With r2SCAN, we obtain for rock-salt YbSe in Fm-3m a cohesion energy of 4.54 eV per atom.

With r2SCAN, we obtain for Li$_{2}$PbGeS$_{4}$ in No. 121 a cohesion energy of 3.66 eV per atom.

Calculations on β-UO$_{3}$ with r²SCAN+rVV10 (remark: it relaxed far from the starting structure) yield a cohesion energy of 6.80 eV per atom.

Calculations on α-KHF2 in I4/mcm (on the r2SCAN structure) with AFQMC yield a cohesion energy of 3.66 eV per atom.

Calculations on Sr$_{3}$Cr$_{2}$O$_{8}$ in No. 166 with r²SCAN+rVV10 yield a cohesion energy of 5.54 eV per atom.

With r²SCAN+rVV10, we obtain for chalcopyrite CuInTe$_{2}$ a cohesion energy of 3.28 eV per atom. Experiment gives CuInTe2 (I-42d) a cohesive energy of 2.78 eV per atom (heat of atomization).

Calculations on CsBiGeS4 in P21/c with r²SCAN+rVV10 yield a cohesion energy of 3.61 eV per atom.

With r2SCAN, we obtain for B2 YCu a cohesion energy of 4.23 eV per atom.

Calculations on YAP (YAlO$_{3}$) with r2SCAN yield a cohesion energy of 6.88 eV per atom.